At the DD-r²SCAN level, As on Si's site next to O on C's site in 4H-SiC [P63mc] (in its lowest form at each charge) (remark: the pair may not be bound; not checked against measurements) shows a relaxation volume (charge +3, Fermi level at the valence band top) of 1.7 Å³, a relaxation volume (charge +3, Fermi level at the conduction band bottom) of 3.1 Å³, a slope of the formation energy with tensile biaxial strain in the (001) plane (charge +3, Fermi level at the valence band top) of -102 meV/% and a slope of the formation energy with tensile strain under uniaxial stress along [100] (charge +3, Fermi level at the valence band top) of -41 meV/%.

At the DFT (r2SCAN) level, the In$_{\mathrm{i}}$ defect in m-HfO$_2$ (most stable configuration on the diffusion path) (remark: a rival form or path lies close; not checked against measurements) shows a relaxation volume (charge +1, Fermi level at the valence band top) of 16.7 Å³ and a relaxation volume (charge +1, Fermi level at the conduction band bottom) of 17.6 Å³.

According to DFT (r2SCAN), a H$_{\mathrm{i}}$-V$_{\mathrm{Si}}$ pair in Si (lowest formation energy configuration for each q) has a relaxation volume (charge +1, Fermi level at the valence band top) of -3.1 Å³, a relaxation volume (charge +1, Fermi level at the conduction band bottom) of -6.0 Å³, a slope of the formation energy with tensile biaxial strain in the (001) plane (charge +1, Fermi level at the valence band top) of 24 meV/%, a slope of the formation energy with tensile strain under uniaxial stress along [110] (charge +1, Fermi level at the valence band top, minimum over orientations) of -39 meV/% and a slope of the formation energy with tensile strain under uniaxial stress along [110] (charge +1, Fermi level at the valence band top, maximum over orientations) of 61 meV/%.